Computed values

Crystal	Symmetry	Functional	Remark	Formation energy per atom [eV atom⁻¹]
Sc₄In₂O	I4/mmm, No. 139	MACE-MPA-0 (machine-learned potential)	-	-1.14
In3NP2	Imm2	DFT (PBEsol)	-	-0.07
BaPb2O3	Imma	SevenNet-l3i5 (machine-learned potential)	-	-1.64
BaScCuTe₃	Cmcm, No. 63	r2SCAN-L	doubtful: it includes the strain energy of another functional's geometry	-1.31
VZr3Ti2N6	P-3m1	r2SCAN+SOC	-	-1.75
In₂Al₃As₃Sb₂	Imm2, No. 44	PBEsol+SOC	doubtful: it includes the strain energy of another functional's geometry	-0.21
Y₃Cu	P4/mmm, No. 123	DFT (PBEsol)	-	-0.08
Cd₂Sb₂O₇	C2/m, No. 12	DFT-LDA	doubtful: it relaxed to a cell whose proportions differ from the given one's by over 8%	-1.33